When the (1 0 0) surface of tetragonal YbAu2Si2 (I4/mmm) (film thickness 6.4 Å) is calculated with DFT (r2SCAN) (remark: doubtful), the DOS near EF (about ±0.2 eV) is 1.594 states/eV per atom.
We ran rMS-RPBEl on the (1 0 0) surface of tetragonal CaMnNiP2 (I-4m2) (film thickness 3.8 Å) and found that its DOS near EF (about ±0.2 eV) is 0.512 states/eV per atom, its spin polarization near EF is -36.39 % and its largest atomic spin magnetic moment is 3.207 μ_B.
We ran DFT (r2SCAN) on the (100) surface of ZrMn2P2 (I4/mmm) (7.6 Å film) (remark: doubtful) and found that its DOS near EF (about ±0.2 eV) is 0.937 states/eV per atom.
We ran vdW-DF2 on CoPd2 (C2/m) and found that its DOS near EF (about ±0.2 eV) is 0.950 states/eV per atom, its spin polarization near EF is -74.25 % and its largest atomic spin magnetic moment is 1.945 μ_B.
When a film with its surfaces parallel to the (100) planes of Rh3Sn4 (thickness ~12 Å, Co replacing the outermost Rh atoms) is calculated with DFT (r2SCAN), the DOS near EF (about ±0.2 eV) is 0.555 states/eV per atom, the spin polarization near EF is -13.74 % and the largest atomic spin magnetic moment is 1.928 μ_B.
When the (11-20) surface of trigonal SrYZn2Ga2 (P-3m1) (film thickness 4.4 Å) is calculated with hybrid DFT (HSE06) (remark: doubtful), the DOS near EF (about ±0.2 eV) is 0.496 states/eV per atom.
When the (0 0 1) surface of tetragonal PdCuSn (I4/mmm) (film thickness 20.3 Å) is calculated with DFT (r2SCAN) (remark: doubtful), the DOS near EF (about ±0.2 eV) is 0.422 states/eV per atom.
When orthorhombic Nb2CN (Cmc21) is calculated with DFT (LDA), the DOS near EF (about ±0.2 eV) is 0.520 states/eV per atom.
When the (0 0 1) surface of orthorhombic SrPdIn (Pnma) (film thickness 12.7 Å) is calculated with vdW-DF-cx, the DOS near EF (about ±0.2 eV) is 0.603 states/eV per atom.
We ran hybrid DFT (HSE06) on a film with its surfaces parallel to the (100) planes of HfCuSi2 (thickness ~7 Å, Au replacing the outermost Cu atoms) and found that its DOS near EF (about ±0.2 eV) is 0.374 states/eV per atom.
When a film with its surfaces parallel to the (10-10) planes of MgLaCu2 (thickness ~8 Å, Ag replacing the outermost Cu atoms) is calculated with hybrid DFT (HSE06), the DOS near EF (about ±0.2 eV) is 0.559 states/eV per atom.
When the (100) surface of AuAl (I4/mcm) (13.1 Å film) is calculated with HSE03+SOC, the DOS near EF (about ±0.2 eV) is 0.248 states/eV per atom.
When the (10-11) surface of hexagonal TiCo6Si6 (P6/mmm) (film thickness 3.6 Å) is calculated with hybrid DFT (HSE06), the DOS near EF (about ±0.2 eV) is 0.173 states/eV per atom, the spin polarization near EF is 77.18 % and the largest atomic spin magnetic moment is 1.879 μ_B.
We ran BEEF-vdW on hexagonal MnAl6Si2 (P-62m) and found that its DOS near EF (about ±0.2 eV) is 0.323 states/eV per atom.
When the (10-10) surface of SrNiCu2 (R-3m) (4.7 Å film) is calculated with DFT (r2SCAN), the DOS near EF (about ±0.2 eV) is 0.490 states/eV per atom.
We ran DFT (r2SCAN) on the (1 1 0) surface of tetragonal Ti2NbZn3 (P4/mmm) (film thickness 7.9 Å) and found that its DOS near EF (about ±0.2 eV) is 1.067 states/eV per atom.
We ran hybrid DFT (HSE06) on the (3 1 1) surface of L12 ScRh3 (film thickness 3.5 Å) and found that its DOS near EF (about ±0.2 eV) is 0.590 states/eV per atom.
When the (11-20) surface of hexagonal Hf4InGaN2 (P-6m2) (film thickness 4.8 Å) is calculated with hybrid DFT (HSE06), the DOS near EF (about ±0.2 eV) is 0.489 states/eV per atom.
We ran DFT (r2SCAN) on the (1 0 1) surface of tetragonal Sc5Ag4Zn (P4/mmm) (film thickness 13.2 Å) and found that its DOS near EF (about ±0.2 eV) is 0.829 states/eV per atom.
We ran vdW-DF on the (11-20) surface of BaCaPt2Ga2 (P-3m1) (6.6 Å film) (remark: doubtful) and found that its DOS near EF (about ±0.2 eV) is 0.575 states/eV per atom.
When monoclinic FeNiSe4 (C2/m) is calculated with r2SCAN+rVV10, the DOS near EF (about ±0.2 eV) is 0.521 states/eV per atom, the spin polarization near EF is -51.42 % and the largest atomic spin magnetic moment is 1.923 μ_B.
We ran MS0 on tetragonal Mg5Hf3 (P4/mmm) and found that its DOS near EF (about ±0.2 eV) is 0.657 states/eV per atom.
We ran PBEsol+SOC on a (001) film of ThN (about 13 Å thick) and found that its DOS near EF (about ±0.2 eV) is 0.412 states/eV per atom.
We ran hybrid DFT (HSE06) on the (1 0 0) surface of tetragonal YFeB (P4/nmm) (film thickness 3.5 Å) and found that its DOS near EF (about ±0.2 eV) is 0.432 states/eV per atom, its spin polarization near EF is 58.52 % and its largest atomic spin magnetic moment is 2.197 μ_B.